Computed values

Task: estimate the PBEsol result for Mg3ZnAl3 in P63/m.
Answer: volume 18.2 Å³ per atom